DFT results

According to HSE06, TaRu3Ge2 (P4/mmm, No. 123) (+1.6% uniaxial strain along [001]) has a density of states within about 0.2 eV of the Fermi energy of 0.394 states/eV per atom and a uniaxial tensile stress (negative in compression) of 4.176 GPa.